DFT results

When TaNb2WGa2 (P4mm) (2 + 2 superlattice) is calculated with r2SCAN, the energy of formation is -0.14 eV per atom.
When scheelite-type ZrSiO4 is calculated with MGGAC, the median energy of the optical transitions is 10.26 eV.